Simulation summary

Crystal & Method & Remark & Result \\
\hline
amorphous SiO$_{0.364}$N$_{1.091}$ & r2SCAN+rVV10 & a learned potential made the glass & density 2.911 g cm⁻³; Young's modulus 212 GPa; mean cation coordination number 3.99; average nearest-neighbor bond length 1.720 Å; per-atom formation energy -1.45 eV/atom \\
amorphous Ge$_{29}$As$_{24}$S$_{47}$ & a learned potential & - & density 3.372 g cm⁻³; atom density 37.53 atoms/nm³; average coordination 2.793 \\
amorphous 67.5SiO$_2$·24.5B$_2$O$_3$·7.9P$_2$O$_5$ & r2SCAN+rVV10 & a learned potential made the glass & density 2.179 g cm⁻³; Young's modulus 47.5 GPa; mean cation coordination number 3.69; average nearest-neighbor bond length 1.530 Å; per-atom formation energy -2.73 eV/atom \\
amorphous Si70Al30 oxynitride with 50% N & r2SCAN+rVV10 & a learned potential made the glass & density 2.882 g cm⁻³; Young's modulus 171 GPa; mean cation coordination number 4.04; average nearest-neighbor bond length 1.736 Å; per-atom formation energy -2.02 eV/atom \\
amorphous As$_{10}$Sb$_{60}$Te$_9$S$_{21}$ & r2SCAN+rVV10 & a learned potential made the glass & density 5.507 g cm⁻³; Young's modulus 29.5 GPa; mean coordination number ⟨r⟩ 2.83; average nearest-neighbor bond length 2.746 Å; per-atom formation energy 0.00981 eV/atom \\
amorphous Co$_{48}$Fe$_{24}$Sc$_{10}$B$_{18}$ & r2SCAN & a learned potential made the glass & density 7.133 g cm⁻³; average nearest-neighbor bond length 2.507 Å; per-atom formation energy -0.0531 eV/atom \\
amorphous Ga32Si28W20Zn20 oxide & r2SCAN+rVV10 & a learned potential made the glass & density 4.630 g cm⁻³; Young's modulus 61.3 GPa; mean cation coordination number 4.34; average nearest-neighbor bond length 1.818 Å; per-atom formation energy -2.26 eV/atom \\
amorphous Zr37La36Hf27 oxynitride with 10% N & r2SCAN+rVV10 & a learned potential made the glass & density 6.729 g cm⁻³; Young's modulus 110 GPa; mean cation coordination number 6.34; average nearest-neighbor bond length 2.258 Å; per-atom formation energy -3.50 eV/atom \\
amorphous Ta50Ti24La15Nb11 oxide & r2SCAN+rVV10 & a learned potential made the glass & density 6.374 g cm⁻³; Young's modulus 90.7 GPa; mean cation coordination number 5.88; average nearest-neighbor bond length 2.052 Å; per-atom formation energy -3.18 eV/atom \\
amorphous Ni$_{41}$Fe$_{28}$Ta$_{18}$Hf$_{13}$ & r2SCAN & a learned potential made the glass & density 11.65 g cm⁻³; mean coordination number ⟨r⟩ 12.2; average nearest-neighbor bond length 2.683 Å; per-atom formation energy -0.0830 eV/atom \\
amorphous Si91Al9 oxide & a learned potential & - & density 2.207 g cm⁻³; atom density 66.26 atoms/nm³; mean cation coordination number 3.999 \\
amorphous Si38Y37Al25 oxide & r2SCAN+rVV10 & a learned potential made the glass & density 3.716 g cm⁻³; Young's modulus 109 GPa; mean cation coordination number 5.03; average nearest-neighbor bond length 1.999 Å; per-atom formation energy -3.38 eV/atom \\
amorphous Ge30As20Te37S13 & r2SCAN+rVV10 & a learned potential made the glass & density 4.883 g cm⁻³; Young's modulus 23.9 GPa; mean coordination number ⟨r⟩ 2.83; average nearest-neighbor bond length 2.545 Å; per-atom formation energy 0.00993 eV/atom \\
amorphous Ge$_5$Si$_{14}$Te$_{45}$Se$_{36}$ & r2SCAN+rVV10 & a learned potential made the glass & density 4.584 g cm⁻³; Young's modulus 16.4 GPa; mean coordination number ⟨r⟩ 2.45; average nearest-neighbor bond length 2.511 Å; per-atom formation energy -0.125 eV/atom \\
amorphous Ni$_{44}$Au$_{31}$P$_{25}$ & r2SCAN & a learned potential made the glass & density 11.26 g cm⁻³; mean coordination number ⟨r⟩ 10.5; average nearest-neighbor bond length 2.595 Å; per-atom formation energy -0.201 eV/atom \\
amorphous 41.8La$_2$O$_3$·44HfO$_2$·7.1PbO·7.1TeO$_2$ & r2SCAN+rVV10 & a learned potential made the glass & density 7.153 g cm⁻³; Young's modulus 89.7 GPa; mean cation coordination number 6.24; average nearest-neighbor bond length 2.340 Å; per-atom formation energy -3.50 eV/atom \\
amorphous Si$_{0.6}$Al$_{0.4}$O$_{1.518}$N$_{0.188}$ & r2SCAN+rVV10 & a learned potential made the glass & density 2.585 g cm⁻³; Young's modulus 103 GPa; mean cation coordination number 4.10; average nearest-neighbor bond length 1.710 Å; per-atom formation energy -2.78 eV/atom \\
amorphous 65SiO$_2$·11.7B$_2$O$_3$·11Na$_2$O·12.3ZrO$_2$ & r2SCAN+rVV10 & a learned potential made the glass & density 2.535 g cm⁻³; Young's modulus 54.5 GPa; mean cation coordination number 4.22; average nearest-neighbor bond length 1.833 Å; per-atom formation energy -2.88 eV/atom \\
amorphous Si55B35Ge10 oxide & r2SCAN+rVV10 & a learned potential made the glass & density 2.277 g cm⁻³; Young's modulus 44.4 GPa; mean cation coordination number 3.64; average nearest-neighbor bond length 1.563 Å; per-atom formation energy -2.69 eV/atom \\
amorphous As$_5$Te$_{10}$Se$_{85}$ & r2SCAN+rVV10 & a learned potential made the glass & density 4.398 g cm⁻³; Young's modulus 13.0 GPa; mean coordination number ⟨r⟩ 2.07; average nearest-neighbor bond length 2.420 Å; per-atom formation energy 0.0855 eV/atom \\
amorphous Hf$_{0.66}$Al$_{0.19}$Zr$_{0.15}$O$_{0.762}$N$_{0.762}$ & r2SCAN+rVV10 & a learned potential made the glass & density 8.442 g cm⁻³; Young's modulus 174 GPa; mean cation coordination number 5.63; average nearest-neighbor bond length 2.103 Å; per-atom formation energy -2.60 eV/atom \\
amorphous Ge20As5Se45Te30 & r2SCAN+rVV10 & a learned potential made the glass & density 4.708 g cm⁻³; Young's modulus 15.9 GPa; mean coordination number ⟨r⟩ 2.50; average nearest-neighbor bond length 2.502 Å; per-atom formation energy -0.0678 eV/atom \\
amorphous 51ZnO·30GeO$_2$·19SiO$_2$ & r2SCAN+rVV10 & a learned potential made the glass & density 4.409 g cm⁻³; Young's modulus 75.3 GPa; mean cation coordination number 4.22; average nearest-neighbor bond length 1.862 Å; per-atom formation energy -1.96 eV/atom \\
amorphous Hf$_{0.83}$Lu$_{0.17}$O$_{0.766}$N$_{0.766}$ & r2SCAN+rVV10 & a learned potential made the glass & density 10.16 g cm⁻³; Young's modulus 164 GPa; mean cation coordination number 5.88; average nearest-neighbor bond length 2.162 Å; per-atom formation energy -2.71 eV/atom \\
amorphous ZrO$_{1.581}$N$_{0.279}$ & r2SCAN+rVV10 & a learned potential made the glass & density 5.556 g cm⁻³; Young's modulus 143 GPa; mean cation coordination number 6.38; average nearest-neighbor bond length 2.143 Å; per-atom formation energy -3.33 eV/atom \\
amorphous Mo$_{31}$W$_{19}$Ti$_{10}$B$_{40}$ & r2SCAN & a learned potential made the glass & density 10.17 g cm⁻³; mean coordination number ⟨r⟩ 11.6; average nearest-neighbor bond length 2.561 Å; per-atom formation energy -0.142 eV/atom \\
amorphous 88TiO$_2$·12PbO & r2SCAN+rVV10 & a learned potential made the glass & density 4.628 g cm⁻³; Young's modulus 95.1 GPa; mean cation coordination number 5.66; average nearest-neighbor bond length 2.029 Å; per-atom formation energy -3.13 eV/atom \\
amorphous 33.3La$_2$O$_3$·41.3TiO$_2$·25.3HfO$_2$ & r2SCAN+rVV10 & a learned potential made the glass & density 6.302 g cm⁻³; Young's modulus 97.8 GPa; mean cation coordination number 6.57; average nearest-neighbor bond length 2.289 Å; per-atom formation energy -3.66 eV/atom \\
amorphous Ge$_{15}$Si$_{20}$S$_{65}$ & a learned potential & - & density 2.000 g cm⁻³; atom density 32.24 atoms/nm³; average coordination 2.684 \\
amorphous 66HfO$_2$·19TiO$_2$·15ZrO$_2$ & r2SCAN+rVV10 & a learned potential made the glass & density 7.928 g cm⁻³; Young's modulus 145 GPa; mean cation coordination number 6.28; average nearest-neighbor bond length 2.081 Å; per-atom formation energy -3.64 eV/atom \\
amorphous Ag$_{14}$Si$_{27}$S$_{59}$ & r2SCAN+rVV10 & a learned potential made the glass & density 3.012 g cm⁻³; Young's modulus 30.7 GPa; mean coordination number ⟨r⟩ 3.17; average nearest-neighbor bond length 2.303 Å; per-atom formation energy -0.501 eV/atom \\
amorphous Ag$_{20}$Ge$_{12}$Si$_{11}$S$_{57}$ & r2SCAN+rVV10 & a learned potential made the glass & density 3.872 g cm⁻³; Young's modulus 31.2 GPa; mean coordination number ⟨r⟩ 3.42; average nearest-neighbor bond length 2.392 Å; per-atom formation energy -0.319 eV/atom \\